| Compound | Symmetry | Case | Functional | Remark | Nuclear quadrupole coupling constant C_Q of ⁷³Ge [MHz] | Spin density integrated over the atom's Voronoi cell [electrons] |
|---|---|---|---|---|---|---|
| α-quartz GeO2 | P3121 | Si on Ge's site next to Y on Ge's site, charge 0, spin 1/2, about C1 symmetry, nucleus: Ge with 4 O at 1.73 to 1.80 Å, 1.8 Å from the atom with the most spin | r2SCAN on HSE06 geometries | a lower, rearranged state exists | -15.7 | -0.010 |